* a-InGaZnO₄, 17 O atoms (those within 4 Å of the defect) at an O vacancy holding two H (charge 0; as two H on metals; the missing O was bonded to 1 Ga and 2 Zn; nearest metals Zn at 1.5 Å, Zn at 2.7 Å, Zn at 2.8 Å, Zn at 3.5 Å and Ga at 3.5 Å): r²SCAN (remark: not checked against measurements; a learned potential made the glass; the structure isn't a minimum in HSE06; includes a lasting rearrangement of the glass) average initial-state O 1s core-level binding energy shift relative to the same atoms in the defect-free structure -0.10 eV
* OH-terminated α-cristobalite SiO₂(101) with 4.9 single Si-OH groups per nm², band of the bend of OH bonded to Si (mixed with the motion of the slab's own bonds; Si-O stretch of OH bonded to Si; 2 modes per cell) at the reacting site before the step O-H* + RuCp2 → O-Ru(C5H5)* + CpH, 1.6 nm² cell: r2SCAN+rVV10 (remark: not checked against measurements) out-of-plane IR intensity per cell 2.3 km/mol
* Mo(321) surface step *Mo(acac)2 → *Mo(CH₃C(O)CHC(CH₂)O)(acac) + *H, acac: acetylacetonate: harmonic transition-state theory on r2SCAN+rVV10//rev-vdW-DF2 (remark: the same calculation in rev-vdW-DF2 missed its lab check on barriers) log10 of the forward rate coefficient in s⁻¹ at 200 °C 13.0, log10 of the forward rate coefficient in s⁻¹ at 300 °C 13.1, log10 of the forward rate coefficient in s⁻¹ at 400 °C 13.1, log10 of the reverse rate coefficient in s⁻¹ per surface site at 300 °C, for unit coverages of the reacting species 3.9
* Si, defect pair of a gold substitutional and a carbon substitutional, charge -1, spin 1, about C3v symmetry, nucleus: Si with 4 Si at 2.36 Å, 7.69 Å from the atom with the most spin, mean of 6 alike: PBEsol on HSE06 geometries (remark: the isotropic part lacks core polarization) ²⁹Si a_iso -3.71 MHz, anisotropic part b of the silicon-29 hyperfine interaction (where A∥ = a + 2b) -1.06 MHz
* hydroxylated m-HfO₂(001) (7.6 bridging OH nm⁻²) after exchange of 0.9 OH nm⁻² for F, 1.05 nm² cell: r2SCAN+rVV10 ⟨q_Bader⟩, added F, CN_Hf = 2 -0.77 e, mean F-Hf bond length for added fluorine bonded to 2 Hf 2.134 angstrom
* Ge(100)-(2×1):H with one H per dimer atom, etch step (*Ge)2GeF2 + HF(g) + H2O(g) → (*Ge)GeF3 + *GeH + H2O(g) (HF breaking the Ge-Ge back bond, with H2O as the proton's relay; once the site has reacted with 1 HF), 1.28 nm² cell: r2SCAN+rVV10 Ge-F distance at the transition state (a bond that the reaction forms) 1.76 Å, O-H distance at the transition state (a bond that the reaction forms) 0.97 Å, Ge-H distance at the transition state (a bond that the reaction forms) 1.99 Å, fluorine–hydrogen separation in the transition state for the bond that breaks 2.72 angstrom, oxygen–hydrogen separation in the transition state for the bond that breaks 1.13 angstrom, scissile Ge–Ge bond length in the transition-state geometry 3.43 angstrom
* amorphous phase of In-Ga-Zn-O with 2:1:1 cation stoichiometry, O atom (bonded to 2 In, 1 Ga and 1 Zn at 1.92 to 2.27 Å), defect-free, quenched sample 1: r²SCAN (remark: such values missed their lab check; a learned potential made the glass) ¹⁷O quadrupolar coupling constant C_Q -2.80 MHz, quadrupolar asymmetry parameter η_Q 0.31
* bare (0001)-oriented ruthenium surface, surface Ru atom (bonded to H and 9 Ru, and to C of the adsorbate; level with the adsorbate-free surface's top heavy atom; one of 2 alike) beside intact adsorbed Ta(NMe2)5, coverage 0.99 per nm²: r2SCAN on r2SCAN+rVV10 geometries (remark: at best metastable, as a reacted form is lower) Bader effective charge of ruthenium in the ground state 0.01 e, Ru Bader charge (core-hole state, incl. hole charge) -0.27 e
* α-Al₂O₃, defect pair of carbon incorporated on the aluminum sublattice and an oxygen self-interstitial, charge -1, atom: O with 1 C at 1.17 Å, part of the defect: HSE06 ΔSCF on r2SCAN geometries (remark: such values missed their lab check) O 1s core-level shift relative to the perfect crystal -0.05 eV